DFT results

Crystal, Space group, Case, Method, Remark, Result
monoclinic Pb₄SSe₃, P2₁/m, -, WC, doubtful, orientationally averaged effective hole mass (harmonic average) 0.121 m_e
cubic NbCoGe, F-43m, -, r²SCAN, doubtful, orientationally averaged effective hole mass (harmonic average) 0.586 m_e
monoclinic BaSrH₂Br₄, Pm, -, PBEsol, -, orientationally averaged effective hole mass (harmonic average) 3.028 m_e; Voigt–Reuss–Hill shear modulus 9.36 GPa; modulus of elasticity (Hill average) 24.49 GPa; largest normal-mode wavenumber at the simulation cell's Brillouin-zone center 4025 cm-1; ΔE_mix vs. Pm BaHBr₂ and Pm SrHBr₂ -0.684 meV atom⁻¹; Poisson's ratio ν_H in the Hill approximation 0.308
orthorhombic Cr₂Se₂ClI, Pmm2, -, HSE06, -, orientationally averaged effective hole mass (harmonic average) 0.465 m_e; maximum spin magnetic moment on a single atom 3.144 μ_B
Y2LuScO6, P21/c, -, r2SCAN+D3(BJ)-ATM, doubtful, orientationally averaged effective hole mass (harmonic average) 1.376 m_e
orthorhombic ZrSnSe₄, Cmc2₁, "ultrathin sheet, 3-layer-thick film", rVV10, -, orientationally averaged effective hole mass (harmonic average) 0.402 m_e
triclinic Y₄Al₃GaO₁₂, P-1, -, r²SCAN, doubtful, orientationally averaged effective hole mass (harmonic average) 1.167 m_e
Ca2Zn2AsPH2, Cm, -, r²SCAN, -, orientationally averaged effective hole mass (harmonic average) 0.400 m_e; ΔE_mix vs. P63mc CaZnPH and P63mc CaZnAsH 1.867 meV atom⁻¹
calcite-type InBO₃, -, -, r²SCAN, -, orientationally averaged effective hole mass (harmonic average) 1.566 m_e
monoclinic AgInSe₂O₈, C2/m, -, GAM, doubtful, orientationally averaged effective hole mass (harmonic average) 4.055 m_e
monoclinic SnPt₂O₆, C2/m, "ultrathin sheet, 2-layer-thick film", r2SCAN+D3(BJ), -, orientationally averaged effective hole mass (harmonic average) 2.119 m_e
trigonal RbMgCrBr₆, P312, -, r²SCAN, -, orientationally averaged effective hole mass (harmonic average) 3.512 m_e; maximum spin magnetic moment on a single atom 2.967 μ_B
monoclinic LiCrBr₄, P2/m, "ultrathin sheet, 3-layer-thick film", r2SCAN+rVV10, -, orientationally averaged effective hole mass (harmonic average) 0.871 m_e; maximum spin magnetic moment on a single atom 2.963 μ_B
monoclinic Sb₆Se₆TeS₂, Cm, -, r2SCAN+D3(BJ), -, orientationally averaged effective hole mass (harmonic average) 0.276 m_e; ΔE_mix vs. R3m Sb₂Se₂Te and R3m Sb₂Se₂S 2.199 meV atom⁻¹
trigonal Sc₂GaF₉, P-3m1, -, LDA, doubtful, orientationally averaged effective hole mass (harmonic average) 3.116 m_e
monoclinic Al₈As₃PSb₄, C2, -, r²SCAN, -, orientationally averaged effective hole mass (harmonic average) 0.281 m_e; ΔE_mix vs. I-42d Al₂AsSb and I-42d Al₂PSb 1.340 meV atom⁻¹
monoclinic AlIn₂GaSe₂S₂, Cm, -, SCAN+rVV10, -, orientationally averaged effective hole mass (harmonic average) 0.362 m_e
monoclinic SrLaCuSe₃, P2₁/m, -, optB88-vdW, doubtful, orientationally averaged effective hole mass (harmonic average) 1.225 m_e
trigonal InGaSe₂, P3m1, "ultrathin sheet, number of layers: 1", rev-vdW-DF2, -, orientationally averaged effective hole mass (harmonic average) 3.358 m_e
monoclinic AgAlSTe, Cc, -, r²SCAN, -, orientationally averaged effective hole mass (harmonic average) 0.419 m_e; Voigt–Reuss–Hill shear modulus 19.13 GPa; modulus of elasticity (Hill average) 51.52 GPa; Poisson's ratio ν_H in the Hill approximation 0.347; isotropic aggregate V_P 4.130 km s⁻¹; transverse wave speed c_T in a polycrystalline solid 1.999 km s⁻¹
monoclinic Cu₂Sb₂SeSTe₂, P2/m, -, rev-vdW-DF2, doubtful: the gap is so narrow that the bands may be inverted, orientationally averaged effective hole mass (harmonic average) 0.509 m_e
orthorhombic BeCdSe₂, Pmc2₁, -, r²SCAN, -, orientationally averaged effective hole mass (harmonic average) 0.434 m_e
CdBiS2Cl, C2/m, -, LDA, -, orientationally averaged effective hole mass (harmonic average) 0.915 m_e
monoclinic Ba₂Zr₃O₈, C2/m, -, OFR2, doubtful, orientationally averaged effective hole mass (harmonic average) 2.819 m_e